First-principles data

With transition-state theory with Eckart tunneling on PBE0-D3(BJ)//ωB97X-D3(BJ), we obtain for the gas-phase ligand exchange Ni(CH2CHCH2)Cp + SiH2Cl2 → NiCpCl + SiH2ClCH2CHCH2 (remark: not checked against measurements; needs a change of spin, so may be far slower) a log10 of the high-pressure rate constant k$_{∞}$ (cm³ molecule⁻¹ s⁻¹) on the triplet potential energy surface at T = 100 °C of -24.2, a log10 of the high-pressure rate constant k$_{∞}$ (cm³ molecule⁻¹ s⁻¹) on the triplet potential energy surface at T = 200 °C of -22.2, a log10 of the high-pressure rate constant k$_{∞}$ (cm³ molecule⁻¹ s⁻¹) on the triplet potential energy surface at T = 300 °C of -20.8 and a log10 of the high-pressure rate constant k$_{∞}$ (cm³ molecule⁻¹ s⁻¹) on the triplet potential energy surface at T = 400 °C of -19.8. With RPA@PBEsol//r²SCAN+rVV10, we obtain for AlMe3 adsorbed on amorphous HfO2 with 6.7 F per nm² (molecular adsorbate, areal density 0.84 nm⁻²) (remark: not checked against measurements; one small patch, and a learned potential made the glass; counts from the monomer, though the vapour can be largely dimers; the surface is metastable, as it has a lower form) an energy of adsorption, negative when adsorption is favorable of -1.40 eV. Calculations on an O atom (bonded to 1 In, 2 Ga and 1 Zn; 3.94 Å from the defect) at interstitial H (charge -1; as H on metal; nearest metals Ga at 1.9 Å, In at 1.9 Å, Ga at 3.2 Å, Ga at 3.2 Å and Ga at 3.4 Å) in non-crystalline InGaZnO$_{4}$ with DFT-r2SCAN (remark: not checked against measurements; a learned potential made the glass; usually not the lowest form at this charge; includes a lasting rearrangement of the glass; without the cell's charged background, about 0.2 eV higher per unit of positive charge; with the core hole its sign may differ) yield an O 1s XPS binding energy shift (initial-state approximation) referenced to the mean of all O sites in the defect-free film of 0.57 eV and an initial-state contribution to the O 1s binding energy shift, referenced to the same atom with no defect present of 0.05 eV. Calculations on dissociative electron capture by gaseous SiCl(SH) to form the SiCl⁻ anion and neutral SH with B2GP-PLYP-D3(BJ)//ωB97X-D3(BJ) (remark: not checked against measurements) yield a thermodynamic energy threshold E$_{thr}$ at 0 K of 2.43 eV. Calculations on a hafnium–oxygen divacancy ($\mathrm{V_{Hf}}$–$\mathrm{V_{O}}$) in ordered Hf$_{0.5}$Zr$_{0.5}$O$_{2}$ (Pc) (spin-1/2 center of approximate C1 symmetry in the -1 charge state, on the O site bonded to 2 Hf and 1 Zr (mean bond length 2.11 Å), polar o-phase, Hf and Zr ordered on alternate (001) planes) with r²SCAN on HSE06 geometries (remark: this charge is never the stable one) yield a spin population summed over all Hf atoms of -0.01 electrons, a spin population summed over all O atoms of 1.03 electrons and a spin population summed over all Zr atoms of -0.02 electrons. With ωB97X-D3(BJ), we obtain for the gas-phase oxidative addition Ir(Me-amd)(CO)2 + H2 → IrH2(Me-amd)(CO)2 (Me-amd: N,N'-dimethylacetamidinate) a ΔS of reaction at 1 bar and 298 K of -123.4 J/(mol K) and a zero-point energy correction to the reaction enthalpy of 19.0 kJ/mol. With transition-state theory with Eckart tunneling on PW6B95-D3(BJ)//ωB97X-D3(BJ), we obtain for the gas-phase reaction Ru(chd)(CO)2 + Si(CH3)(OSiH3)3 → Ru(Si(OSiH3)3)(CH3)(chd)(CO)2 (second reactant: a molecular model of a methyl; surface modeled: a low-k organosilicate; chd: 1,3-cyclohexadiene) (remark: not checked against measurements) a log10(k$_{∞}$/cm³ molecule⁻¹ s⁻¹) at 100 °C of -22.6, a log10(k$_{∞}$/cm³ molecule⁻¹ s⁻¹) at 200 °C of -21.5, a log10(k$_{∞}$/cm³ molecule⁻¹ s⁻¹) at 300 °C of -20.7 and a log10(k$_{∞}$/cm³ molecule⁻¹ s⁻¹) at 400 °C of -20.1. With rev-vdW-DF2, we obtain for MoO(HCl)(NH)Cl$_{2}$/β-Mo$_{2}$N(001) (mixed Mo/N termination) (remark: this method missed its lab check; some starts fell apart, so it may be short-lived) a formation energy with Mo(s), HCl(g), NH$_{3}$(g), H$_{2}$O(g) and H$_{2}$(g) as reference species of -5.55 eV.